Computed values

Calculations on solid Li2Pb2(OtBu)6 (molecular crystal, space group P21/c, 2 formula units per primitive cell) with r2SCAN+rVV10//rev-vdW-DF2 (remark: the same calculation in rev-vdW-DF2 missed its lab check on differences between like compounds) yield a sublimation energy excluding zero-point and thermal contributions of 148.0 kJ/mol and a sublimation enthalpy at 298 K, estimated as the static lattice energy magnitude minus 2RT of 143.0 kJ/mol.